WMgCa2N4 (space group Pmn21, no. 31) by DFT (r2SCAN) (remark: elastically unstable) => elastic constant (C11) 159 GPa, elastic constant (C12) 78.1 GPa, elastic constant (C13) 70.7 GPa, elastic constant (C22) 177 GPa, elastic constant (C23) 93.9 GPa, elastic constant (C33) 109 GPa